Relaxed structures from a DFT study of these cases, among others:
- a bilayer of BiTeI (Te-Bi-I from the bottom) on BiTeI (I-Bi-Te from the bottom) in AcB CbA stacking; sites lettered from the bottom, anions in capitals
- a bilayer of BiTeI (Te-Bi-I from the bottom) on BiTeI (I-Bi-Te from the bottom) in AcB AcB stacking; sites lettered from the bottom, anions in capitals
- a bilayer of BiTeI (Te-Bi-I from the bottom) on BiTeI (I-Bi-Te from the bottom) midway between AcB CbA and AcB AcB stacking; sites lettered from the bottom, anions in capitals
- a bilayer of BiTeI (Te-Bi-I from the bottom) on BiTeI (I-Bi-Te from the bottom) in AcB BaC stacking; sites lettered from the bottom, anions in capitals
- a bilayer of BiTeI (Te-Bi-I from the bottom) on BiTeI (I-Bi-Te from the bottom) sliding from AcB CbA to AcB AcB stacking; sites lettered from the bottom, anions in capitals
- a bilayer of BiTeI (Te-Bi-I from the bottom) on BiTeI (I-Bi-Te from the bottom) with its upper layer shifted 1/6 of the cell's long diagonal from AcB BaC stacking; sites lettered from the bottom, anions in capitals
- a bilayer of BiTeI (Te-Bi-I from the bottom) on BiTeI (I-Bi-Te from the bottom) with its upper layer shifted 5/12 of the cell's long diagonal from AcB BaC stacking; sites lettered from the bottom, anions in capitals
- a bilayer of BiTeI (Te-Bi-I from the bottom) on BiTeI (I-Bi-Te from the bottom) with its upper layer shifted 7/12 of the cell's long diagonal from AcB BaC stacking; sites lettered from the bottom, anions in capitals

They can include metastable forms, forms that only their symmetry keeps from distorting, and reference structures, such as a clean host or a free molecule. Many lattices were held, and may come from another functional.

A free-standing sheet (2 Bi, 2 I and 2 Te atoms), relaxed in r2SCAN+rVV10:
6
Lattice="3.7691 -2.1761 0 3.7691 2.1761 0 0 0 25" pbc="T T F"
I 5.025 0 6.661
Bi 2.513 0 8.739
Te 0 0 10.457
Te 0 0 14.543
Bi 5.025 0 16.261
I 2.513 0 18.339

A free-standing sheet (2 Bi, 2 I and 2 Te atoms), relaxed in r2SCAN+rVV10 with the layers' lateral shift held:
6
Lattice="3.7691 -2.1761 0 3.7691 2.1761 0 0 0 25" pbc="T T F"
I 5.029 0 6.819
Bi 2.514 0 8.897
Te 7.533 0 10.616
Te 1.261 0 14.384
Bi 6.28 0 16.103
I 3.766 0 18.181

A free-standing sheet (2 Bi, 2 I and 2 Te atoms), relaxed in r2SCAN+rVV10:
6
Lattice="3.7691 -2.1761 0 3.7691 2.1761 0 0 0 25" pbc="T T F"
I 5.025 0 7.034
Bi 2.513 0 9.112
Te 0 0 10.831
Te 2.513 0 14.169
Bi 0 0 15.888
I 5.025 0 17.966

A free-standing sheet (2 Bi, 2 I and 2 Te atoms), relaxed in r2SCAN+rVV10 with the layers' lateral shift held:
6
Lattice="3.7691 -2.1761 0 3.7691 2.1761 0 0 0 25" pbc="T T F"
I 5.02 0 7.006
Bi 2.517 0 9.084
Te 0.001 0 10.803
Te 3.14 0 14.197
Bi 0.624 0 15.916
I 5.659 0 17.994

A free-standing sheet (2 Bi, 2 I and 2 Te atoms), relaxed in r2SCAN+rVV10 with the layers' lateral shift held:
6
Lattice="3.7691 -2.1761 0 3.7691 2.1761 0 0 0 25" pbc="T T F"
I 5.018 0 6.999
Bi 2.522 0 9.076
Te 7.537 0 10.796
Te 3.77 0 14.204
Bi 1.247 0 15.924
I 6.289 0 18.001

A free-standing sheet (2 Bi, 2 I and 2 Te atoms), relaxed in r2SCAN+rVV10 with the layers' lateral shift held:
6
Lattice="3.7691 -2.1761 0 3.7691 2.1761 0 0 0 25" pbc="T T F"
I 5.019 0 7.064
Bi 2.523 0 9.141
Te 7.534 0 10.861
Te 4.401 0 14.139
Bi 1.874 0 15.859
I 6.916 0 17.936

A free-standing sheet (2 Bi, 2 I and 2 Te atoms), relaxed in r2SCAN+rVV10:
6
Lattice="3.7691 -2.1761 0 3.7691 2.1761 0 0 0 25" pbc="T T F"
I 5.025 0 7.13
Bi 2.513 0 9.208
Te 0 0 10.928
Te 5.025 0 14.072
Bi 2.513 0 15.792
I 0 0 17.87

A free-standing sheet (2 Bi, 2 I and 2 Te atoms), relaxed in r2SCAN+rVV10 with the layers' lateral shift held:
6
Lattice="3.7691 -2.1761 0 3.7691 2.1761 0 0 0 25" pbc="T T F"
I 5.027 0 6.827
Bi 2.506 0 8.905
Te 0.005 0 10.624
Te 6.277 0 14.376
Bi 3.776 0 16.095
I 1.255 0 18.173

A free-standing sheet (2 Bi, 2 I and 2 Te atoms), relaxed in rev-vdW-DF2:
6
Lattice="3.7705 -2.1769 0 3.7705 2.1769 0 0 0 25" pbc="T T F"
I 5.027 0 6.687
Bi 2.514 0 8.776
Te 0 0 10.518
Te 0 0 14.482
Bi 5.027 0 16.224
I 2.514 0 18.313

A free-standing sheet (2 Bi, 2 I and 2 Te atoms), relaxed in rev-vdW-DF2 with the layers' lateral shift held:
6
Lattice="3.7705 -2.1769 0 3.7705 2.1769 0 0 0 25" pbc="T T F"
I 5.031 0 6.842
Bi 2.515 0 8.93
Te 7.536 0 10.672
Te 1.261 0 14.328
Bi 6.283 0 16.07
I 3.767 0 18.158

A free-standing sheet (2 Bi, 2 I and 2 Te atoms), relaxed in rev-vdW-DF2:
6
Lattice="3.7705 -2.1769 0 3.7705 2.1769 0 0 0 25" pbc="T T F"
I 5.027 0 7.063
Bi 2.514 0 9.151
Te 0 0 10.895
Te 2.514 0 14.105
Bi 0 0 15.849
I 5.027 0 17.937

A free-standing sheet (2 Bi, 2 I and 2 Te atoms), relaxed in rev-vdW-DF2 with the layers' lateral shift held:
6
Lattice="3.7705 -2.1769 0 3.7705 2.1769 0 0 0 25" pbc="T T F"
I 5.021 0 7.039
Bi 2.519 0 9.126
Te 0.001 0 10.87
Te 3.141 0 14.13
Bi 0.623 0 15.874
I 5.662 0 17.961

A free-standing sheet (2 Bi, 2 I and 2 Te atoms), relaxed in rev-vdW-DF2 with the layers' lateral shift held:
6
Lattice="3.7705 -2.1769 0 3.7705 2.1769 0 0 0 25" pbc="T T F"
I 5.018 0 7.04
Bi 2.524 0 9.128
Te 7.539 0 10.872
Te 3.772 0 14.128
Bi 1.246 0 15.872
I 6.293 0 17.96

A free-standing sheet (2 Bi, 2 I and 2 Te atoms), relaxed in rev-vdW-DF2 with the layers' lateral shift held:
6
Lattice="3.7705 -2.1769 0 3.7705 2.1769 0 0 0 25" pbc="T T F"
I 5.02 0 7.12
Bi 2.526 0 9.207
Te 7.536 0 10.952
Te 4.404 0 14.048
Bi 1.873 0 15.793
I 6.92 0 17.88

A free-standing sheet (2 Bi, 2 I and 2 Te atoms), relaxed in rev-vdW-DF2:
6
Lattice="3.7705 -2.1769 0 3.7705 2.1769 0 0 0 25" pbc="T T F"
I 5.027 0 7.198
Bi 2.514 0 9.286
Te 0 0 11.031
Te 5.027 0 13.969
Bi 2.514 0 15.714
I 0 0 17.802

A free-standing sheet (2 Bi, 2 I and 2 Te atoms), relaxed in rev-vdW-DF2 with the layers' lateral shift held:
6
Lattice="3.7705 -2.1769 0 3.7705 2.1769 0 0 0 25" pbc="T T F"
I 5.03 0 6.856
Bi 2.506 0 8.944
Te 0.005 0 10.687
Te 6.279 0 14.313
Bi 3.778 0 16.056
I 1.254 0 18.144

A free-standing sheet (2 Bi, 2 I and 2 Te atoms), relaxed in optB86b-vdW:
6
Lattice="3.7591 -2.1703 0 3.7591 2.1703 0 0 0 25" pbc="T T F"
I 5.012 0 6.688
Bi 2.506 0 8.778
Te 0 0 10.523
Te 0 0 14.477
Bi 5.012 0 16.222
I 2.506 0 18.312

A free-standing sheet (2 Bi, 2 I and 2 Te atoms), relaxed in optB86b-vdW with the layers' lateral shift held:
6
Lattice="3.7591 -2.1703 0 3.7591 2.1703 0 0 0 25" pbc="T T F"
I 5.016 0 6.841
Bi 2.507 0 8.931
Te 7.513 0 10.676
Te 1.258 0 14.324
Bi 6.264 0 16.069
I 3.756 0 18.159

A free-standing sheet (2 Bi, 2 I and 2 Te atoms), relaxed in optB86b-vdW:
6
Lattice="3.7591 -2.1703 0 3.7591 2.1703 0 0 0 25" pbc="T T F"
I 5.012 0 7.06
Bi 2.506 0 9.149
Te 0 0 10.896
Te 2.506 0 14.104
Bi 0 0 15.851
I 5.012 0 17.94

A free-standing sheet (2 Bi, 2 I and 2 Te atoms), relaxed in optB86b-vdW with the layers' lateral shift held:
6
Lattice="3.7591 -2.1703 0 3.7591 2.1703 0 0 0 25" pbc="T T F"
I 5.006 0 7.036
Bi 2.511 0 9.126
Te 0.001 0 10.873
Te 3.132 0 14.127
Bi 0.621 0 15.874
I 5.645 0 17.964

A free-standing sheet (2 Bi, 2 I and 2 Te atoms), relaxed in optB86b-vdW with the layers' lateral shift held:
6
Lattice="3.7591 -2.1703 0 3.7591 2.1703 0 0 0 25" pbc="T T F"
I 5.003 0 7.037
Bi 2.517 0 9.126
Te 7.516 0 10.873
Te 3.761 0 14.127
Bi 1.242 0 15.874
I 6.274 0 17.963

A free-standing sheet (2 Bi, 2 I and 2 Te atoms), relaxed in optB86b-vdW with the layers' lateral shift held:
6
Lattice="3.7591 -2.1703 0 3.7591 2.1703 0 0 0 25" pbc="T T F"
I 5.005 0 7.114
Bi 2.518 0 9.203
Te 7.513 0 10.95
Te 4.391 0 14.05
Bi 1.867 0 15.797
I 6.899 0 17.886

A free-standing sheet (2 Bi, 2 I and 2 Te atoms), relaxed in optB86b-vdW:
6
Lattice="3.7591 -2.1703 0 3.7591 2.1703 0 0 0 25" pbc="T T F"
I 5.012 0 7.191
Bi 2.506 0 9.281
Te 0 0 11.029
Te 5.012 0 13.971
Bi 2.506 0 15.719
I 0 0 17.809

A free-standing sheet (2 Bi, 2 I and 2 Te atoms), relaxed in optB86b-vdW with the layers' lateral shift held:
6
Lattice="3.7591 -2.1703 0 3.7591 2.1703 0 0 0 25" pbc="T T F"
I 5.014 0 6.855
Bi 2.498 0 8.944
Te 0.006 0 10.69
Te 6.26 0 14.31
Bi 3.767 0 16.056
I 1.251 0 18.145

A free-standing sheet (2 Bi, 2 I and 2 Te atoms), relaxed in LDA:
6
Lattice="3.7077 -2.1406 0 3.7077 2.1406 0 0 0 25" pbc="T T F"
I 4.944 0 6.82
Bi 2.472 0 8.864
Te 0 0 10.588
Te 0 0 14.412
Bi 4.944 0 16.136
I 2.472 0 18.18

A free-standing sheet (2 Bi, 2 I and 2 Te atoms), relaxed in LDA with the layers' lateral shift held:
6
Lattice="3.7077 -2.1406 0 3.7077 2.1406 0 0 0 25" pbc="T T F"
I 4.945 0 6.972
Bi 2.473 0 9.016
Te 7.413 0 10.741
Te 1.238 0 14.259
Bi 6.178 0 15.984
I 3.706 0 18.028

A free-standing sheet (2 Bi, 2 I and 2 Te atoms), relaxed in LDA:
6
Lattice="3.7077 -2.1406 0 3.7077 2.1406 0 0 0 25" pbc="T T F"
I 4.944 0 7.204
Bi 2.472 0 9.247
Te 0 0 10.977
Te 2.472 0 14.023
Bi 0 0 15.753
I 4.944 0 17.796

A free-standing sheet (2 Bi, 2 I and 2 Te atoms), relaxed in LDA with the layers' lateral shift held:
6
Lattice="3.7077 -2.1406 0 3.7077 2.1406 0 0 0 25" pbc="T T F"
I 4.937 0 7.179
Bi 2.478 0 9.222
Te 0 0 10.951
Te 3.089 0 14.049
Bi 0.611 0 15.778
I 5.568 0 17.821

A free-standing sheet (2 Bi, 2 I and 2 Te atoms), relaxed in LDA with the layers' lateral shift held:
6
Lattice="3.7077 -2.1406 0 3.7077 2.1406 0 0 0 25" pbc="T T F"
I 4.932 0 7.187
Bi 2.486 0 9.231
Te 7.413 0 10.96
Te 3.71 0 14.04
Bi 1.222 0 15.769
I 6.191 0 17.813

A free-standing sheet (2 Bi, 2 I and 2 Te atoms), relaxed in LDA with the layers' lateral shift held:
6
Lattice="3.7077 -2.1406 0 3.7077 2.1406 0 0 0 25" pbc="T T F"
I 4.933 0 7.275
Bi 2.488 0 9.319
Te 7.409 0 11.05
Te 4.331 0 13.95
Bi 1.837 0 15.681
I 6.808 0 17.725

A free-standing sheet (2 Bi, 2 I and 2 Te atoms), relaxed in LDA:
6
Lattice="3.7077 -2.1406 0 3.7077 2.1406 0 0 0 25" pbc="T T F"
I 4.944 0 7.357
Bi 2.472 0 9.402
Te 0 0 11.135
Te 4.944 0 13.865
Bi 2.472 0 15.598
I 0 0 17.643

A free-standing sheet (2 Bi, 2 I and 2 Te atoms), relaxed in LDA with the layers' lateral shift held:
6
Lattice="3.7077 -2.1406 0 3.7077 2.1406 0 0 0 25" pbc="T T F"
I 4.948 0 6.988
Bi 2.464 0 9.031
Te 0.003 0 10.757
Te 6.176 0 14.243
Bi 3.716 0 15.969
I 1.231 0 18.012

A free-standing sheet (2 Bi, 2 I and 2 Te atoms), relaxed in r2SCAN+rVV10 with the layers' lateral shift held:
6
Lattice="3.7691 -2.1761 0 3.7691 2.1761 0 0 0 25" pbc="T T F"
I 5.019 -0.001 6.919
Bi 2.52 -0.005 8.997
Te 3.768 -2.17 10.716
Te 3.77 0.538 14.284
Bi 1.249 0.549 16.003
I 6.288 0.545 18.081
